First-principles data

compound & system & theory & remark & E_a from the adsorbed reactant [eV] \\
\hline
reaction Ru(acac)2(CO)2* → Ru(acac)(CO)2* + acac* on Ru(0001) precovered with 7.5 H per nm² & 1.59 nm² cell, acac: acetylacetonate & rev-vdW-DF2 & this method missed its lab check on clean surfaces' barriers; the saddle is mainly another motion than the bond's breaking & 0.67 \\
BHF* → BF* + H* on Mo(110) & - & r2SCAN+rVV10//rev-vdW-DF2 & the same calculation in rev-vdW-DF2 missed its lab check & 0.04 \\